Q: What does EAM (force field) give for Cu3Al (P63/mmc) (-0.75% biaxial strain in the (10-10) plane)?
A: The energy relative to the unstrained cell is 1.258 meV/atom and the mean in-plane stress, positive in tension is -2.327 GPa.

Task: estimate the PBEsol result for orthorhombic Mo$_{5}$Ta$_{3}$ (Imm2) ((100) biaxial strain, ε$_{∥}$ = +2%, ε$_{⊥}$ = 0) (remark: doubtful: two programs disagree under PBEsol).
Answer: energy relative to the unstrained cell 22.82 meV/atom

Q: What does MEAM (force field) give for orthorhombic NiMn$_{5}$ (Amm2) (+2% uniaxial strain parallel to [010])?
A: The energy relative to the unstrained cell is 1.880 meV/atom and the uniaxial stress, positive in tension is 2.373 GPa.

Q: What does SevenNet-0 (machine-learned potential) give for Zr6N (P-31m) (+1% uniaxial strain along [11-20], other dimensions held)?
A: The energy relative to the unstrained cell is 0.620 meV/atom and the uniaxial stress, positive in tension is 0.938 GPa.

Q: What does PBEsol give for orthorhombic AlMn$_{3}$B$_{4}$ (Pmmm) (+1% biaxial strain parallel to (001))?
A: The energy relative to the unstrained cell is 2.666 meV/atom and the mean in-plane stress, positive in tension is 5.215 GPa.

Task: estimate the r²SCAN result for wurtzite-stannite SnHgAg$_{2}$Se$_{4}$ (+2% uniaxial strain parallel to [010]).
Answer: energy relative to the unstrained cell 1.221 meV/atom and uniaxial stress, positive in tension 0.719 GPa

Task: estimate the PBEsol result for orthorhombic ZnMg$_{3}$O$_{4}$ (Pmmm) (+1% biaxial strain parallel to (100)).
Answer: energy relative to the unstrained cell 1.949 meV/atom and mean in-plane stress, positive in tension 3.561 GPa

Task: estimate the r²SCAN result for monoclinic HfBaAsPO$_{8}$ (Cm) (+1.6% biaxial strain parallel to (100)).
Answer: energy relative to the unstrained cell 3.458 meV/atom and mean in-plane stress, positive in tension 2.491 GPa